Mg2PCl in R3m, No. 160 / vdW-DF-cx / calculated Eg: 0.3 eV
GeSi2 in Cm, No. 8 / PET-OMAD-S (machine-learned potential) / cell volume per atom: 21 Å^3/atom
Mo2Se3Te in Pmm2, -1.5% biaxial strain in the (010) plane / PBE+D3(BJ) / cell volume per atom: 20 Å^3/atom
HfNbSe4, sheet, +0.5% uniaxial strain in its plane, at right angles to a shortest lattice vector / DFT (PBEsol) / in-plane strain perpendicular to the loading direction: -0.086 %